bare TiN(100) surface, reaction C4H3S* + H2 → thiophene + H* at a full inhibitor layer of thiophene (bound by thiophene → C4H3S* + ½ H2; 3.9 per nm²), A = 1.78 nm² per cell; RPBE//r2SCAN+rVV10 (remark: r2SCAN+rVV10 missed its lab check on layers' densities and losses); E_TS − E_IS, with the adsorbed state as initial state (IS) 0.76 eV; transition-state energy relative to the separated reactants 0.76 eV; reaction energy from the separated reactants to the adsorbed products 0.51 eV
a-SiO2 with a surface OH coverage of 4.1 per nm², reaction C4H11O2Si* + H2 → C4H12O2Si + H* at a full inhibitor layer of butyltrihydroxysilane (bound by Si(nBu)(OH)3 + H* → SiC4H11O2* + H2O; 2.8 per nm²), A = 1.45 nm² per cell; HSE06-D3(BJ)//r2SCAN+rVV10 (remark: r2SCAN+rVV10 missed its lab check on layers' densities and losses; one patch of a glass that a learned potential made; the slab has a lower form); E_TS − E_IS, with the adsorbed state as initial state (IS) 2.64 eV; transition-state energy relative to the separated reactants 2.54 eV; reaction energy from the separated reactants to the adsorbed products 0.78 eV; reaction energy between isolated reactants and isolated products 2.19 eV; product desorption energy 1.41 eV
chlorinated monoclinic HfO2(-111), with 2.3 terminal Cl and 6.9 bridging Cl per nm², reaction Cl* + Hf(MeCp)2Me(OMe) → Me* + Hf(MeCp)2Cl(OMe) (Hf(MeCp)2Me(OMe) = methoxo(methyl)bis(methylcyclopentadienyl)hafnium), 1.31 nm² cell; optB88-vdW//r2SCAN+rVV10 (remark: r2SCAN+rVV10 missed its lab check on barriers; includes the strain of a crowded layer); E_TS − E_IS, with the adsorbed state as initial state (IS) 1.72 eV; transition-state energy relative to the separated reactants 0.77 eV